At the r2SCAN level, the (001) surface of Tm5Co2Au (space group I4/mcm) shows a surface energy of 1.0 J/m^2. At the r²SCAN+rVV10 level, the SrSbO2Cl(010) surface (space group Cmcm, no. 63) shows a surface energy of 0.6 J/m^2. According to AMSET without the carriers' screening of phonons (r²SCAN's bands fitted to HSE06's, with spin-orbit coupling), CaSb2Te4 (space group R-3m, no. 166) has a relative contribution of polar optical phonons to hole scattering in the pure crystal at 600 K of 94 %, an AMSET p-type PF_best/PF_worst at 600 K and the optimal doping for the best axis of 5.2, a maximum p-type power factor along the best axis at 600 K from AMSET of 5.6 μW/(cm K²), a p-type conductivity at p = 10¹⁹ cm⁻³ and 600 K (AMSET) of 34 S/cm and an AMSET carrier mobility at a p-type doping level of 10¹⁹ cm⁻³ and T = 600 K of 21 cm²/(V s). At the r²SCAN+U level, the (010) surface of BaTm2NiO5 (space group Immm) shows a surface energy of 1.2 J/m^2.